{"compound": "a-InGaZnO4 model prepared by cooling at 3 K/ps", "system": "O atom (bonded to 2 Ga and 2 Zn; to 2 Ga and 1 Zn without the defect; 2.20 Å from the defect) at an O vacancy (charge 0; the missing O was bonded to 2 Ga and 1 Zn; nearest metals Zn at 1.4 Å, Ga at 1.6 Å, Ga at 2.6 Å, Ga at 3.2 Å and Zn at 3.5 Å)", "method": "HSE06 on r2SCAN geometries", "remark": "such values missed their lab check; a learned potential made the glass; the sign means little, as η is near 1", "C_Q (e²qQ/h) of ¹⁷O [MHz]": 2.13}